Calculated properties

crystal  space group  system  functional  remark  result  measured
metallic silver (Ag)  -  (111) surface plane, 16.4 Å thick  PBE+D3  -  work function φ 4.43 eV  work function = 4.5 eV (single crystal, (111) face, 298 K, UPS secondary electron cutoff)
tetradymite-type Sb<sub>2</sub>SeTe<sub>2</sub>  -  neutral interstitial Se (Se<sub>i</sub>), (0001) biaxial strain ε = +2%, 35-atom cell, relative to the pure elements  PBE+D3  doubtful: it includes the strain energy of another functional's geometry  formation energy E<sub>f</sub> 2.09 eV  -
ZrTiSi2  Pmn21  (100) surface, 7.4 Å film  WC  doubtful: it includes the strain energy of another functional's geometry  surface energy σ 2.05 J m-2  -
diantimony tritelluride (Sb<sub>2</sub>Te<sub>3</sub>)  R-3m  two-dimensional crystal, 2 monolayers  LDA  -  electron affinity χ 4.31 eV  -
ordered MoS<sub>0.5</sub>Se<sub>1.5</sub>  P2/m  two-dimensional crystal, layer count 1  HSE06@PBE  -  calculated smallest valence-to-conduction band gap at the same k-point 2.137 eV  -
MgZnO2  P3m1  Ni substituting for Zn, 1 in 9  r2SCAN  -  total spin moment m<sub>s</sub> of the cell 2 Bohr magnetons; largest on-site spin moment 1.620 Bohr magnetons  -
In3PAs2  P3m1  (11-20) surface, 8.6 Å film  PBE+D3(BJ)  -  ionization energy 4.93 eV  -
MgCo6Si4Ge2  P3m1  -  RPBE  doubtful: it includes the strain energy of another functional's geometry  mixing energy relative to MgCo<sub>6</sub>Ge<sub>6</sub> and MgCo<sub>6</sub>Si<sub>6</sub> in the P6/mmm structure 1.695 meV per atom  -